ωB97M-V//r2SCAN+rVV10 gives the reaction O-H* + HfCpCl3 → O-HfCl3* + CpH (HfCpCl3 = trichloro(cyclopentadienyl)hafnium) at a full inhibitor layer of acetic acid (bound by AcOH + OH* → C2H3O2* + H2O; 6.7 per nm²), less one molecule per cell, on a-HfO2 (6.7 OH/nm²) (1.19 nm² supercell) (remark: not checked against measurements; a surface atom is drawn up, over an unknown barrier; one patch of a glass that a learned potential made) a reaction energy (from the separated reactants to the adsorbed products) of -0.53 eV and a reaction energy (from the separated reactants to the separated products) of -0.08 eV.